cubic Al2Au (space group Fm-3m), Pd diffusion via vacancies, at an Al lattice site with a paired Al vacancy, rich limits bounded by the pure elements or by spontaneously forming vacancies, no competing compounds included
functional: RPBE on r2SCAN geometries
remark: the same calculation in r2SCAN missed its lab check; diffusion in real samples may be far faster
activation energy of diffusion with equilibrium vacancies (Au-rich): 1.49 eV
activation energy of diffusion with equilibrium vacancies (Al-rich): 2.11 eV

hexagonal WC (space group P-6m2), Fe diffusion via vacancies, at a C lattice site with a paired C vacancy, rich limits bounded by the pure elements or by spontaneously forming vacancies, no competing compounds included
functional: RPBE on r2SCAN geometries
remark: the same calculation in r2SCAN missed its lab check; an upper bound; a lower path may be missing; diffusion in real samples may be far faster
activation energy of diffusion with equilibrium vacancies (W-rich): 3.64 eV
activation energy of diffusion with equilibrium vacancies (C-rich): 4.04 eV

cubic Rh (space group Fm-3m), K diffusion via vacancies, substituting for Rh, as a complex with a vacant Rh site
functional: RPBE on r2SCAN geometries
remark: the same calculation in r2SCAN missed its lab check on differences between solutes
activation energy of diffusion with equilibrium vacancies: 2.65 eV
activation energy of diffusion at a fixed vacancy concentration: 0.89 eV

Ru2Al3 (space group I4/mmm), Li migration by the vacancy mechanism, on Ru's site, paired with a vacancy of Ru, rich limits set by the pure elements or spontaneous vacancies, ignoring other compounds
functional: PBEsol on r2SCAN geometries
remark: the same calculation in r2SCAN missed its lab check; an upper bound; diffusion in real samples may be far faster
activation energy of diffusion with equilibrium vacancies (Ru-rich): 5.30 eV
activation energy of diffusion with equilibrium vacancies (Al-rich): 3.62 eV

cubic HfN (space group Fm-3m), Mg diffusion via vacancies, at a Hf lattice site with a paired Hf vacancy, rich limits bounded by the pure elements or by spontaneously forming vacancies, no competing compounds included
functional: optB86b-vdW on r2SCAN geometries
remark: the same calculation in r2SCAN missed its lab check; diffusion in real samples may be far faster
activation energy of diffusion with equilibrium vacancies (Hf-rich): 6.08 eV
activation energy of diffusion with equilibrium vacancies (N-rich): 4.42 eV

cubic AlRh (space group Pm-3m), Ca diffusion via vacancies, at a Rh lattice site with a paired Rh vacancy, rich limits bounded by the pure elements or by spontaneously forming vacancies, no competing compounds included
functional: PBEsol on r2SCAN geometries
remark: the same calculation in r2SCAN missed its lab check; may not be converged with the cell's size; an upper bound; diffusion in real samples may be far faster
activation energy of diffusion with equilibrium vacancies (Rh-rich): 5.28 eV
activation energy of diffusion with equilibrium vacancies (Al-rich): 3.34 eV

orthorhombic IrSi (space group Pnma), Cd diffusion via vacancies, Si-substitutional, in a pair with V_Si, axes chosen so that c > a > b, rich limits at Δμ_i = 0 or zero vacancy formation energy, whichever is reached first, without other compounds
functional: PBEsol on r2SCAN geometries
remark: the same calculation in r2SCAN missed its lab check; an upper bound; diffusion in real samples may be far faster
activation energy of diffusion with equilibrium vacancies (Ir-rich): 3.20 eV
activation energy of diffusion with equilibrium vacancies (Si-rich): 4.66 eV

hexagonal MoP (space group P-6m2), Be diffusion via vacancies, at a P lattice site with a paired P vacancy, rich limits bounded by the pure elements or by spontaneously forming vacancies, no competing compounds included
functional: RPBE on r2SCAN geometries
remark: the same calculation in r2SCAN missed its lab check; diffusion in real samples may be far faster
activation energy of diffusion with equilibrium vacancies (Mo-rich): 3.55 eV
activation energy of diffusion with equilibrium vacancies (P-rich): 4.80 eV